Relaxed structures from a DFT study of interstitial N at the threading mixed (a+c) dislocation in AlN (P63mc)

They can include metastable forms and reference structures, such as a clean host or a free molecule. Learned potentials proposed many of the starting structures, and made any amorphous part.

The defect in the dipole's cell (Al336N337, charge +3), relaxed in r2SCAN:
673
Lattice="18.421 -18.8895 1.8583 18.7425 18.8895 -2.6399 0 0 9.9566" pbc="T T T"
N 22.892 11.666 -1.552
N 13.561 11.769 -1.624
Al 27.47 7.267 -1.439
N 16.717 11.733 -1.43
N 19.834 11.7 -1.412
Al 25.93 9.878 -1.289
N 21.558 14.383 -1.271
N 15.323 14.479 -1.251
N 18.474 14.416 -1.209
Al 26.057 4.597 -1.073
Al 24.426 7.226 -1.1
Al 13.509 9.901 -1.099
Al 15.116 7.184 -0.979
Al 22.873 9.884 -1.008
Al 24.459 12.536 -1.029
N 20.387 17.102 -0.955
Al 23.025 4.536 -0.86
Al 18.262 7.208 -0.877
Al 21.364 7.21 -0.917
Al 16.667 9.902 -0.91
Al 19.792 9.895 -0.882
Al 15.164 12.621 -0.852
N 17.306 17.145 -0.92
Al 27.926 2.027 -0.766
Al 16.833 4.509 -0.795
Al 19.953 4.522 -0.775
Al 18.315 12.593 -0.761
Al 21.412 12.576 -0.815
Al 24.837 1.878 -0.699
Al 34.498 0.988 -0.613
Al 31.38 1.205 -0.627
Al 18.675 1.822 -0.585
Al 21.759 1.833 -0.618
Al 20.082 15.289 -0.554
Al 16.981 15.329 -0.539
N 31.909 4.741 -0.36
Al 18.911 18.011 -0.245
Al 9.439 0.452 -0.067
Al 33.41 3.712 -0.108
N 7.092 4.415 -0.005
Al 6.551 0.783 0.061
Al 3.495 0.873 0.074
Al 27.214 -6.257 0.193
N 30.438 -4.294 0.167
Al 13.177 -3.677 0.219
Al 28.815 -3.251 0.266
N 28.93 4.731 0.272
N 8.832 7.096 0.32
Al 5.426 3.539 0.396
N 27.41 7.294 0.441
N 10.373 4.267 0.489
N 10.404 9.899 0.499
Al 30.372 -6.199 0.631
N 8.714 -4.653 0.616
Al 8.617 3.426 0.61
Al 30.544 4.138 0.631
N 25.883 9.907 0.595
Al 11.763 -6.358 0.687
Al 7.188 6.199 0.712
N 11.964 7.108 0.678
N 7.168 -7.26 0.774
N 26.038 4.585 0.806
N 24.401 7.229 0.786
N 13.523 9.922 0.815
Al 28.988 6.488 0.852
N 15.128 7.182 0.932
N 22.842 9.901 0.883
N 24.402 12.577 0.858
Al 10.25 -9 0.951
Al 10.268 -3.856 0.976
N 32.66 -1.621 0.988
N 13.678 4.407 0.972
N 23.035 4.523 1.031
N 18.267 7.207 1.026
N 21.358 7.209 0.977
Al 27.457 9.05 1.018
N 16.665 9.918 0.995
N 19.776 9.909 1.016
N 29.667 -1.284 1.052
N 28.035 1.989 1.128
N 16.855 4.492 1.112
N 19.971 4.51 1.124
Al 10.358 6.108 1.06
N 18.283 12.619 1.14
N 21.367 12.606 1.08
N 15.152 12.651 1.052
Al 8.741 -6.398 1.184
N 5.817 -4.564 1.16
Al 32.241 -3.432 1.181
N 24.882 1.853 1.195
Al 11.938 8.942 1.235
N 34.493 1.01 1.285
N 31.355 1.235 1.279
N 12.501 1.611 1.329
N 15.607 1.762 1.311
N 18.703 1.804 1.316
N 21.793 1.813 1.283
Al 27.599 3.793 1.346
Al 25.966 6.379 1.283
N 20.012 15.325 1.344
N 26.655 -0.784 1.411
Al 13.558 6.243 1.436
Al 24.401 9.006 1.356
Al 13.538 11.732 1.421
N 16.897 15.349 1.359
N 7.79 -1.959 1.495
N 20.519 -0.898 1.519
N 23.597 -0.878 1.496
Al 12.159 3.433 1.547
Al 22.919 6.323 1.53
Al 15.091 8.996 1.491
Al 22.91 11.664 1.538
N 4.722 -1.827 1.61
N 11.32 -1.326 1.627
N 14.353 -0.993 1.626
N 17.438 -0.915 1.559
Al 24.598 3.664 1.615
Al 16.719 6.304 1.608
Al 19.838 6.313 1.633
Al 18.231 9.004 1.599
Al 21.333 8.996 1.553
Al 16.712 11.706 1.642
N 22.316 -14.384 1.717
N 19.199 -14.336 1.728
Al 7.38 -3.739 1.72
N 19.241 -3.607 1.742
N 22.331 -3.603 1.719
Al 34.269 -0.814 1.656
Al 31.212 -0.622 1.745
Al 15.321 3.577 1.72
Al 21.541 3.623 1.739
Al 19.838 11.685 1.667
N 18.84 18.049 1.652
N 25.439 -3.568 1.764
N 9.411 0.488 1.794
Al 26.493 1.068 1.827
Al 18.448 3.614 1.772
N 33.355 3.74 1.758
Al 15.271 14.431 1.756
Al 21.548 14.362 1.811
N 16.145 -14.271 1.877
N 20.928 -11.682 1.871
N 24.075 -11.736 1.938
N 19.429 -8.987 1.949
N 22.549 -9.013 1.935
N 17.845 -6.302 1.947
N 20.941 -6.309 1.87
N 24.069 -6.308 1.922
N 16.174 -3.63 1.85
Al 23.369 0.945 1.915
Al 18.458 14.386 1.853
Al 18.843 -17.974 1.964
N 17.832 -11.642 1.959
Al 4.396 -3.635 1.984
N 6.557 0.826 1.95
Al 14.126 0.833 2.007
N 3.507 0.902 1.971
Al 17.194 0.899 1.984
Al 20.276 0.916 1.962
Al 33.022 1.945 2.018
N 16.345 -8.969 2.11
N 25.687 -9.04 2.068
N 27.201 -6.327 2.095
N 13.151 -3.753 2.085
Al 25.164 -1.725 2.148
Al 28.225 -1.476 2.103
Al 29.76 1.947 2.059
Al 17.279 17.117 2.145
Al 20.364 17.076 2.119
Al 20.728 -15.292 2.22
N 14.78 -11.583 2.212
N 14.779 -6.334 2.166
Al 19.007 -1.796 2.197
Al 22.081 -1.784 2.166
Al 11.171 0.523 2.178
Al 17.662 -15.252 2.297
N 28.592 -3.541 2.329
Al 15.943 -1.821 2.272
Al 9.488 -1.492 2.334
Al 6.344 -1.011 2.282
Al 3.246 -0.918 2.348
N 5.447 3.578 2.304
Al 19.37 -12.576 2.446
Al 22.466 -12.618 2.429
N 13.268 -8.96 2.423
Al 17.733 -4.5 2.44
Al 20.795 -4.5 2.367
Al 23.882 -4.485 2.39
Al 12.899 -1.964 2.385
N 30.391 3.719 2.377
Al 20.977 -9.9 2.508
Al 19.399 -7.195 2.514
Al 22.494 -7.21 2.492
N 30.398 -6.195 2.549
Al 26.923 -4.542 2.45
N 8.635 3.443 2.503
Al 16.318 -12.528 2.621
N 11.726 -11.574 2.637
Al 17.898 -9.873 2.604
Al 24.091 -9.942 2.563
Al 25.614 -7.236 2.613
N 11.712 -6.331 2.566
Al 14.715 -4.544 2.638
N 7.218 6.228 2.622
Al 16.343 -7.192 2.675
N 10.139 -3.645 2.75
Al 8.192 1.594 2.657
Al 5.11 1.747 2.665
Al 2.029 1.806 2.671
N 28.955 6.388 2.729
Al 27.233 -9.971 2.773
N 10.2 -8.978 2.832
Al 31.979 4.592 2.777
Al 14.844 -9.83 2.854
Al 28.78 -7.173 2.911
N 27.42 9.003 2.899
Al 13.319 -12.416 2.999
Al 13.294 -7.191 2.988
Al 30.38 -4.392 3.038
N 10.412 6.124 2.983
N 8.683 -6.346 3.063
Al 11.698 -4.54 3.083
N 32.085 -3.506 3.096
Al 7.095 4.372 3.058
Al 11.787 -9.82 3.237
N 27.528 3.702 3.217
N 25.927 6.332 3.168
N 11.968 8.957 3.153
N 24.369 8.982 3.244
N 13.582 6.24 3.346
N 13.563 11.763 3.343
Al 10.259 -7.226 3.429
N 12.137 3.45 3.439
Al 29.062 4.678 3.422
N 22.885 6.296 3.423
Al 8.799 7.073 3.382
N 15.105 9.005 3.401
N 21.314 8.989 3.448
N 22.894 11.666 3.426
N 34.192 -0.786 3.546
N 24.543 3.626 3.505
N 16.714 6.296 3.512
N 19.816 6.298 3.532
Al 27.473 7.27 3.543
N 18.225 9.009 3.501
N 7.276 -3.652 3.585
N 31.219 -0.579 3.633
N 15.299 3.561 3.627
N 21.499 3.59 3.638
Al 10.411 4.284 3.572
Al 10.36 9.872 3.559
N 16.717 11.735 3.55
N 19.838 11.696 3.565
Al 8.832 -4.609 3.735
N 26.397 1.042 3.725
N 18.417 3.59 3.675
Al 11.943 7.103 3.738
Al 25.93 9.878 3.69
N 21.568 14.381 3.704
N 15.363 14.49 3.684
N 23.318 0.903 3.817
N 29.579 1.418 3.827
N 18.506 14.408 3.757
N 18.847 -17.95 3.864
Al 7.213 -7.234 3.874
N 4.318 -3.587 3.875
N 28.113 -1.376 3.934
N 14.098 0.8 3.902
N 17.159 0.866 3.884
N 20.235 0.88 3.863
N 33.017 2.029 3.904
Al 26.055 4.611 3.906
Al 24.425 7.229 3.879
Al 13.517 9.887 3.874
Al 24.46 12.536 3.949
Al 32.593 -1.676 4.009
Al 13.652 4.443 4.034
Al 15.117 7.181 3.999
Al 22.873 9.884 3.97
N 20.391 17.102 4.021
N 20.737 -15.266 4.122
Al 28.163 -3.169 4.147
N 18.968 -1.832 4.096
N 22.043 -1.822 4.067
N 25.128 -1.767 4.055
N 11.149 0.556 4.052
Al 23.02 4.544 4.119
Al 18.261 7.208 4.101
Al 21.362 7.211 4.061
Al 16.668 9.902 4.066
Al 19.793 9.893 4.095
Al 15.172 12.631 4.118
N 17.31 17.154 4.054
N 17.651 -15.232 4.191
N 15.902 -1.862 4.168
N 9.429 -1.383 4.237
N 6.279 -0.955 4.184
N 3.177 -0.872 4.247
Al 27.875 2.078 4.193
Al 16.833 4.508 4.184
Al 19.95 4.523 4.203
Al 18.323 12.589 4.214
Al 21.415 12.575 4.162
N 19.362 -12.56 4.343
N 22.479 -12.59 4.332
Al 5.832 -4.584 4.259
N 17.691 -4.533 4.335
N 20.766 -4.525 4.268
N 23.861 -4.505 4.301
N 12.878 -2.02 4.263
Al 34.495 0.98 4.348
Al 31.449 1.203 4.349
Al 24.809 1.908 4.277
N 20.974 -9.891 4.408
N 19.377 -7.207 4.411
N 22.494 -7.215 4.396
N 26.895 -4.453 4.373
Al 29.539 -0.39 4.444
Al 12.5 1.674 4.401
Al 15.585 1.791 4.387
Al 18.671 1.823 4.393
Al 21.749 1.836 4.361
Al 17.066 15.332 4.436
Al 20.104 15.288 4.424
N 16.283 -12.525 4.509
N 17.871 -9.874 4.497
N 24.112 -9.921 4.472
N 25.651 -7.205 4.529
N 14.653 -4.584 4.522
Al 26.517 -0.647 4.543
N 8.139 1.662 4.548
Al 17.371 -17.04 4.586
N 16.298 -7.216 4.565
Al 7.738 -2.035 4.596
Al 17.412 -0.891 4.638
Al 20.48 -0.878 4.598
Al 23.536 -0.849 4.571
N 1.975 1.847 4.57
N 5.063 1.796 4.564
N 31.843 4.655 4.631
N 27.265 -9.959 4.69
N 14.792 -9.865 4.742
Al 4.694 -1.859 4.688
Al 11.291 -1.207 4.723
Al 14.335 -0.951 4.704
Al 18.927 18.019 4.733
Al 19.237 -14.369 4.81
Al 22.34 -14.414 4.792
N 28.812 -7.14 4.84
Al 19.211 -3.591 4.824
Al 22.276 -3.584 4.802
N 13.234 -12.523 4.878
Al 20.939 -11.697 4.949
N 13.236 -7.228 4.872
Al 20.92 -6.301 4.946
Al 16.165 -3.604 4.937
Al 25.334 -3.533 4.865
Al 9.438 0.453 4.911
Al 33.401 3.692 4.881
Al 16.195 -14.322 4.962
Al 24.068 -11.751 5.008
Al 17.86 -11.66 5.046
Al 19.433 -8.989 5.031
Al 22.535 -9.017 5.01
Al 17.841 -6.293 5.032
Al 24.026 -6.301 4.986
N 11.614 -4.623 4.952
Al 6.549 0.784 5.039
N 7.092 4.419 4.974
N 11.739 -9.866 5.117
Al 25.664 -9.036 5.14
N 30.152 -4.468 5.056
Al 3.493 0.874 5.051
Al 16.364 -8.975 5.202
Al 27.151 -6.232 5.178
Al 13.175 -3.677 5.198
Al 14.817 -11.629 5.316
N 10.202 -7.266 5.307
Al 14.796 -6.314 5.261
N 28.961 4.67 5.278
N 8.835 7.107 5.299
Al 5.425 3.541 5.375
N 27.425 7.272 5.421
Al 13.309 -8.97 5.519
N 10.372 4.271 5.467
N 10.411 9.926 5.474
N 8.715 -4.653 5.595
N 29.265 -3.704 5.617
Al 8.617 3.429 5.589
N 25.889 9.898 5.573
Al 11.786 -11.601 5.735
Al 11.764 -6.358 5.666
Al 30.374 -6.34 5.673
Al 30.524 3.917 5.684
Al 7.19 6.205 5.692
N 11.964 7.113 5.656
N 7.169 -7.259 5.753
N 26.046 4.572 5.788
Al 29.003 6.441 5.834
N 24.407 7.224 5.765
N 13.534 9.92 5.789
N 24.406 12.574 5.836
Al 10.253 -9 5.931
N 32.667 -1.545 5.928
N 15.13 7.18 5.91
N 22.845 9.899 5.862
Al 10.269 -3.855 5.955
N 13.678 4.408 5.95
N 23.038 4.519 6.011
Al 10.359 6.112 6.039
N 18.269 7.205 6.004
N 21.361 7.207 5.956
Al 27.464 9.034 5.994
N 16.669 9.914 5.973
N 19.778 9.907 5.994
N 15.175 12.659 6.025
N 5.821 -4.564 6.138
N 27.949 1.968 6.069
N 16.855 4.491 6.09
N 19.972 4.508 6.102
N 18.293 12.62 6.117
N 21.371 12.605 6.058
Al 8.742 -6.398 6.163
N 31.45 1.351 6.227
N 24.871 1.842 6.18
Al 11.943 8.948 6.214
N 29.564 -0.533 6.282
N 34.499 1.054 6.259
N 12.501 1.611 6.308
N 15.606 1.762 6.29
N 18.702 1.802 6.295
N 21.789 1.81 6.262
Al 27.601 3.763 6.347
Al 25.972 6.368 6.262
Al 24.405 9.001 6.334
N 20.027 15.325 6.323
N 16.943 15.352 6.334
Al 32.665 -3.272 6.392
N 26.631 -0.795 6.416
Al 13.558 6.243 6.415
Al 13.575 11.715 6.427
N 17.317 -17.001 6.482
N 7.791 -1.959 6.473
N 17.438 -0.916 6.538
N 20.521 -0.901 6.499
N 23.597 -0.886 6.471
Al 12.16 3.433 6.526
Al 22.922 6.32 6.509
Al 15.096 8.991 6.474
Al 21.335 8.994 6.532
Al 22.914 11.661 6.516
N 4.724 -1.827 6.587
N 11.319 -1.328 6.605
N 14.353 -0.994 6.605
Al 34.316 -0.753 6.636
Al 24.599 3.657 6.6
Al 16.72 6.302 6.587
Al 19.84 6.312 6.612
Al 18.234 9.001 6.578
Al 16.726 11.697 6.62
Al 19.844 11.682 6.646
N 18.863 18.054 6.628
N 22.315 -14.382 6.696
N 19.193 -14.337 6.706
Al 7.383 -3.739 6.697
N 19.246 -3.61 6.723
N 22.353 -3.605 6.708
Al 31.32 -0.5 6.741
Al 15.321 3.577 6.699
Al 21.541 3.621 6.719
N 16.126 -14.281 6.85
N 20.926 -11.681 6.85
N 20.944 -6.31 6.847
N 16.175 -3.632 6.83
N 25.518 -3.565 6.786
N 9.411 0.488 6.773
Al 26.471 1.055 6.846
Al 18.448 3.613 6.751
N 33.369 3.78 6.751
Al 15.381 14.401 6.82
Al 18.487 14.381 6.849
Al 21.557 14.36 6.792
Al 18.839 -17.976 6.94
N 24.079 -11.727 6.918
N 17.823 -11.647 6.937
N 19.428 -8.989 6.928
N 22.552 -9.009 6.915
N 17.844 -6.306 6.926
N 24.077 -6.301 6.892
N 29.036 -3.552 6.911
N 6.558 0.826 6.928
N 3.509 0.903 6.949
Al 20.274 0.914 6.943
Al 23.362 0.939 6.896
Al 29.615 1.473 6.9
Al 4.403 -3.635 6.962
Al 28.246 -1.537 7.036
Al 14.126 0.832 6.985
Al 17.193 0.899 6.963
Al 33.04 2.002 7.043
N 16.337 -8.98 7.09
N 25.703 -9.01 7.051
N 14.777 -6.338 7.145
N 27.245 -6.206 7.103
N 13.151 -3.755 7.064
Al 17.317 17.122 7.138
Al 20.379 17.077 7.102
Al 20.725 -15.292 7.197
N 14.755 -11.613 7.197
Al 19.009 -1.797 7.177
Al 22.086 -1.785 7.152
Al 25.167 -1.726 7.155
Al 11.171 0.522 7.155
Al 17.654 -15.255 7.271
Al 20.808 -4.501 7.348
Al 15.944 -1.823 7.251
Al 9.489 -1.492 7.312
Al 6.346 -1.011 7.26
Al 3.251 -0.917 7.325
N 5.448 3.579 7.282
Al 19.367 -12.576 7.424
Al 22.468 -12.613 7.407
N 13.263 -8.967 7.401
Al 17.736 -4.503 7.419
Al 23.924 -4.488 7.38
Al 12.899 -1.965 7.364
Al 20.979 -9.898 7.486
Al 24.1 -9.927 7.542
Al 19.402 -7.196 7.492
Al 22.503 -7.205 7.471
N 11.712 -6.334 7.545
N 8.636 3.443 7.482
N 30.393 3.687 7.454
Al 16.31 -12.535 7.601
N 11.718 -11.59 7.611
Al 17.895 -9.876 7.582
Al 25.639 -7.191 7.586
N 30.457 -6.174 7.562
Al 14.716 -4.547 7.616
Al 27.068 -4.42 7.608
Al 8.193 1.594 7.635
Al 5.112 1.748 7.643
Al 2.033 1.809 7.649
N 7.221 6.23 7.6
Al 16.341 -7.198 7.653
N 10.14 -3.648 7.729
Al 31.954 4.621 7.745
N 28.95 6.385 7.709
Al 27.241 -9.957 7.755
Al 14.834 -9.848 7.832
N 10.202 -8.985 7.811
Al 28.808 -7.147 7.915
N 27.419 9.001 7.876
Al 13.285 -12.475 7.978
Al 13.293 -7.197 7.967
N 8.685 -6.35 8.041
Al 7.096 4.374 8.036
N 10.415 6.124 7.961
Al 11.699 -4.543 8.062
N 32.285 -3.447 8.143
N 25.927 6.321 8.148
N 11.975 8.954 8.129
Al 11.785 -9.836 8.216
N 27.52 3.661 8.216
N 24.369 8.979 8.222
Al 30.643 -4.408 8.252
N 13.584 6.239 8.324
Al 10.26 -7.232 8.407
N 12.139 3.449 8.417
Al 29.054 4.654 8.368
N 22.887 6.291 8.402
Al 8.803 7.075 8.359
N 15.102 9.009 8.382
N 21.314 8.989 8.426
N 34.251 -0.762 8.521
N 24.548 3.606 8.488
N 16.714 6.297 8.491
N 19.817 6.297 8.511
N 18.225 9.009 8.48
Al 10.379 9.879 8.541
N 7.278 -3.654 8.563
N 31.336 -0.565 8.588
N 15.3 3.561 8.605
N 21.502 3.587 8.616
Al 10.412 4.284 8.55
Al 8.834 -4.612 8.713
N 26.443 0.979 8.742
N 18.418 3.589 8.654
Al 11.946 7.103 8.717
N 18.85 -17.944 8.842
N 20.241 0.879 8.843
N 23.33 0.895 8.797
N 29.539 1.262 8.767
Al 7.217 -7.24 8.851
N 4.323 -3.589 8.853
N 28.193 -1.72 8.863
N 14.1 0.8 8.88
N 17.162 0.866 8.862
N 32.996 2.036 8.933
N 25.146 -1.776 9.045
N 11.151 0.556 9.03
Al 13.654 4.443 9.012
N 20.74 -15.264 9.1
N 15.906 -1.861 9.147
N 18.976 -1.832 9.075
N 22.062 -1.821 9.05
Al 32.686 -1.628 9.06
N 17.656 -15.219 9.167
Al 5.836 -4.587 9.237
N 20.792 -4.522 9.246
N 12.88 -2.02 9.242
N 9.431 -1.384 9.215
N 6.283 -0.955 9.162
N 3.186 -0.871 9.224
N 19.366 -12.555 9.32
N 22.483 -12.587 9.309
N 17.7 -4.531 9.312
N 23.94 -4.504 9.279
Al 29.594 -0.598 9.292
N 20.979 -9.887 9.386
N 24.12 -9.914 9.448
N 19.384 -7.203 9.389
N 22.51 -7.205 9.376
Al 12.501 1.673 9.379
Al 15.587 1.79 9.365
N 16.291 -12.511 9.487
N 17.876 -9.868 9.475
N 16.302 -7.211 9.542
N 25.678 -7.183 9.494
N 14.657 -4.583 9.5
N 27.222 -4.367 9.511
Al 26.644 -0.779 9.471
N 8.14 1.661 9.526
N 1.978 1.848 9.548
N 5.065 1.795 9.542
Al 17.382 -17.023 9.567
Al 7.74 -2.036 9.574
Al 17.416 -0.891 9.616
Al 20.49 -0.88 9.577
Al 23.564 -0.853 9.555
N 27.276 -9.952 9.669
N 14.796 -9.855 9.717
Al 4.7 -1.86 9.667
Al 11.293 -1.207 9.702
Al 14.338 -0.952 9.681
Al 19.242 -14.363 9.788
Al 22.342 -14.412 9.77
N 28.849 -7.147 9.812
Al 19.225 -3.591 9.8
Al 22.316 -3.586 9.773
Al 25.45 -3.524 9.827
Al 16.207 -14.302 9.948
N 13.237 -12.498 9.853
Al 20.943 -11.693 9.927
N 13.237 -7.226 9.851
Al 20.929 -6.298 9.925
N 11.615 -4.623 9.93
Al 16.171 -3.604 9.914
Al 17.866 -11.652 10.024
Al 24.071 -11.747 9.985
Al 19.438 -8.984 10.009
Al 22.541 -9.012 9.988
Al 17.846 -6.29 10.009
Al 24.05 -6.297 9.969
N 11.737 -9.865 10.097
Al 25.674 -9.03 10.114
Al 16.368 -8.97 10.178
Al 14.798 -6.313 10.238
Al 14.819 -11.617 10.285
N 10.201 -7.265 10.286
Al 13.309 -8.969 10.495
Al 11.781 -11.602 10.71
N 17.319 -16.993 11.464
